crystal, space group, theory, remark, total magnetic moment per atom [Bohr magnetons per atom]
BaSiF6, R-3m, r2SCAN, -, 0.0
BaB2S4, Cc, r2SCAN, -, 0.0
Lu2Zr5O13, P1, r2SCAN, -, 0.0
Li2BeH4, F-43m, r2SCAN, -, 0.0
ZrCu2Si2, I4/mmm, r2SCAN+rVV10, -, 0.0
BaLaO2Br, Cmmm, r2SCAN+D3, -, 0.0
MnWCl5, C2221, r2SCAN+U+rVV10, -, 0.0
LiTlCl2, Cmcm, r2SCAN, -, 0.0
ScW3ReB5, Cmcm, r2SCAN, -, 0.0
PrZn, Cmcm, PBE, 4f moments left out, 0.0
Na3YCl6, Fm-3m, r2SCAN+rVV10, -, 0.0
sulvanite-type Cu3TaS4, -, r2SCAN+rVV10, -, 0.0